First-principles data

Calculations on substitutional manganese on the cadmium site in BeCdS2 in Pna2_1, no. 33 (defect formation energy minimized over growth conditions) with r²SCAN with HSE06 band edges (remark: further charges may be stable) yield a formation energy ΔE_f with the Fermi level at the center of the bandgap of 0.10 eV.
With DFT (r2SCAN), we obtain for GaNiDy3Se7 in P6_3, no. 173 an antiferromagnetic ordering temperature in the absence of 4f moments of 15 K, a mean-field ordering temperature excluding 4f moments of 105 K and a Weiss temperature neglecting the 4f magnetic moments of -104 K.
With r²SCAN + spin-orbit coupling, we obtain for Fe4ScSi2 in Pnnm, no. 58 a MAE density of 0.32 MJ/m³ and a magnetocrystalline anisotropy energy of 0.047 meV per magnetic atom.
Calculations on YMg3Ir in P21/m with DFT (r2SCAN) yield an electric field gradient V_zz at Ir of 26.6 ×10²¹ V/m², an Ir-site field-gradient asymmetry parameter of 0.40, an Ir quadrupolar coupling constant C_Q (absolute value) of 524 MHz and a highest pure quadrupole resonance frequency of iridium of 269 MHz.
With GW (G0W0@HSE06), we obtain for GaHg2CuS4 in I-4, no. 82 a theoretical direct gap E_g^dir of 1.20 eV, a theoretical E_g^SOC of 1.17 eV and a theoretical spin-orbit-corrected direct band-gap energy of 1.17 eV.
With DFT (r2SCAN), we obtain for MoGdO4Cl in C2/m, no. 12 a one-dimensional rms displacement of Gd atoms at 298 K of 0.086 Å, a one-dimensional rms displacement of Mo atoms at 298 K of 0.086 Å, a one-dimensional rms displacement of O atoms at 298 K of 0.125 Å and a one-dimensional rms displacement of Cl atoms at 298 K of 0.141 Å.
With r²SCAN+rVV10, we obtain for a NbIr3(111) (Pm-3m)/disilicon dinitride oxide (100) (Cmc2_1) stack an interfacial dipole of -0.51 eV.
Calculations on substitutional chlorine on the oxygen site in SrBa2O3 in Immm, no. 71 (4j site at (0.5, 0, 0.15), most favorable growth conditions for the defect) with r²SCAN with HSE06 band edges (remark: further charges may be stable) yield a formation energy ΔE_f with the Fermi level at the center of the bandgap of -0.28 eV.
With r²SCAN+rVV10, we obtain for PdBaAs in P6_3/mmc, no. 194 a visible light transmission (VLT) through a 10 nm film of 44 %.
With DFT (r2SCAN), we obtain for HfTiIr2 in Cmcm an electric field gradient V_zz at Hf of -4.39 ×10²¹ V/m², a Hf-site field-gradient asymmetry parameter of 0.78, a Hf quadrupolar coupling constant C_Q (absolute value) of 358 MHz and a highest pure quadrupole resonance frequency of hafnium of 71.7 MHz.
Calculations on In2AuTe in R-3m, no. 166 with r²SCAN+rVV10 yield an electric field gradient V_zz at Au of 2.82 ×10²¹ V/m², an Au-site field-gradient asymmetry parameter of 0.01, an Au quadrupolar coupling constant C_Q (absolute value) of 37.3 MHz and a highest pure quadrupole resonance frequency of gold of 18.7 MHz.
With r²SCAN+rVV10, we obtain for FrKPo4 in P4/mmm a visible light transmission (VLT) through a 10 nm film of 66 %.
Calculations on FeMnSrP2 in I-4m2, no. 119 with r²SCAN + spin-orbit coupling yield a MAE density of -0.51 MJ/m³ and a magnetocrystalline anisotropy energy of -0.15 meV per magnetic atom.
With HSE06 + spin-orbit coupling, we obtain for holes in SnCdCu2Se2S2 in Fmm2, no. 42 a (PF/τ)_max (300 K) of 12 ×10¹⁰ W/(m K² s), a (PF/τ)_max (600 K) of 38 ×10¹⁰ W/(m K² s) and a (PF/τ)_max (900 K) of 67 ×10¹⁰ W/(m K² s).
With r²SCAN with HSE06 band edges, we obtain for substitutional fluorine on the oxygen site in Hf2Al2Ca2O9 in Pbcn, no. 60 (8d site (0.01, 0.23, 0.93), growth conditions most favorable to the defect) (remark: further charges may be stable) a formation energy ΔE_f with the Fermi level at the center of the bandgap of -0.25 eV.
With DFT (r2SCAN), we obtain for the 197Au Mössbauer spectrum of BiAuAg4 in Pmma, no. 51 an Au quadrupole splitting of 0.65 mm/s, an electric field gradient V_zz at Au of 6.17 ×10²¹ V/m² and an Au-site field-gradient asymmetry parameter of 0.01.